* Si DB (3 N back-bonds) with As on the Si site, Si3N4 on polar GaN, near-interface, 1.0 Å into amorphous Si3N4 from interface 2 (N face, (000-1), of GaN): HSE06 (remark: one site in one model; not checked against measurements) passivation reaction energy (negative if exothermic) exchanging atoms with grey As and Si (Fermi level at mid-gap of GaN) 2.56 eV